DFT results

Formula  System  Theory  Remark  Zr 3d5/2 chemical shift relative to Zr bonded to 4 N in gaseous Zr(N(CH3)2)4 [eV]
hydroxylated (-111) face of monoclinic-phase ZrO2 bearing 4.5 bridging OH groups per square nanometer  Zr atom (in C4H11N2Zr; bonded to 2 N and C, and to 2 O of the surface) of the adsorbed product of the step O-Zr(NMe2)3* → O-Zr(NMe2)(NMeCH2)* + HNMe2 (earlier: Zr(NMe2)4 binds at O-H and loses NMe2 as HNMe2), coverage 0.75 × 10¹⁴ cm⁻²  PBEsol ΔSCF on r2SCAN+rVV10 geometries  not checked against measurements; the product may have lower forms; less sure for a transition metal in a compound  -0.16